Sr3MnHf2O9 in P-3m1 by r²SCAN+U -> quadrupole coupling size (Hf) 138 MHz, highest NQR line (Hf) 29.5 MHz
double perovskite PtMgLa2O6 by DFT-r2SCAN -> quadrupole coupling size (Mg) 0.387 MHz, highest NQR line (Mg) 0.111 MHz
Rb2UPuO6 in Fm-3m by r²SCAN+U -> quadrupole coupling size (O) 1.61 MHz, highest NQR line (O) 0.482 MHz
monoclinic VGa2NaO6 in C2/c by DFT-r2SCAN -> quadrupole coupling size (Ga) 20.5 MHz, highest NQR line (Ga) 10.5 MHz, field gradient Vzz (V) -3.13 ×10²¹ V/m², field gradient's asymmetry (V) 0.01, quadrupole coupling size (V) 3.94 MHz, highest NQR line (V) 0.844 MHz
monoclinic MoInO4 in C2/c by r²SCAN+U -> quadrupole coupling size (Mo) 1.71 MHz, highest NQR line (Mo) 0.492 MHz
SrIn2Cl8 in P2/c by r²SCAN+rVV10 -> quadrupole coupling size (In) 105 MHz, highest NQR line (In) 16.9 MHz
orthorhombic CrAlRbF6 in Imma by r²SCAN+U -> quadrupole coupling size (Al) 5.32 MHz, highest NQR line (Al) 1.60 MHz, field gradient Vzz (Cr) 9.13 ×10²¹ V/m², field gradient's asymmetry (Cr) 0.16, quadrupole coupling size (Cr) 33.1 MHz, highest NQR line (Cr) 16.6 MHz
orthorhombic Zr2BaF11 in Ibam by DFT-r2SCAN -> quadrupole coupling size (Zr) 43.0 MHz, highest NQR line (Zr) 12.1 MHz
hexagonal SnPdSc in P-62m by DFT-r2SCAN -> quadrupole coupling size (Pd) 38.3 MHz, highest NQR line (Pd) 11.5 MHz
rhombohedral HgNa2K2P2 in R-3m by r²SCAN+rVV10 -> quadrupole coupling size (Na) 3.98 MHz, highest NQR line (Na) 1.99 MHz, field gradient Vzz (P) 5.41 ×10²¹ V/m², field gradient's asymmetry (P) 0.00
orthorhombic NiLa2N in Cmcm by DFT-r2SCAN -> quadrupole coupling size (N) 0.491 MHz, highest NQR line (N) 0.381 MHz
tetragonal AlIr2B2 in I4/mmm by DFT-r2SCAN -> quadrupole coupling size (B) 1.17 MHz, highest NQR line (B) 0.586 MHz
tetragonal Ir4LaB4 in P42/n by DFT-r2SCAN -> quadrupole coupling size (B) 1.25 MHz, highest NQR line (B) 0.682 MHz
orthorhombic ZnCoTa in Cmcm by DFT-r2SCAN -> quadrupole coupling size (Co) 23.6 MHz, highest NQR line (Co) 4.86 MHz, field gradient Vzz (Zn) 7.24 ×10²¹ V/m², field gradient's asymmetry (Zn) 0.19, quadrupole coupling size (Zn) 21.4 MHz, highest NQR line (Zn) 6.36 MHz
rhombohedral AlCr3Ta2 in R-3m by DFT-r2SCAN -> quadrupole coupling size (Cr) 10.9 MHz, highest NQR line (Cr) 5.46 MHz, field gradient Vzz (Al) -1.78 ×10²¹ V/m², field gradient's asymmetry (Al) 0.00, quadrupole coupling size (Al) 6.33 MHz, highest NQR line (Al) 1.90 MHz
tetragonal InNiTeO6 in P42nm by r²SCAN+U -> quadrupole coupling size (In) 133 MHz, highest NQR line (In) 22.0 MHz, field gradient Vzz (Te) 7.27 ×10²¹ V/m², field gradient's asymmetry (Te) 0.54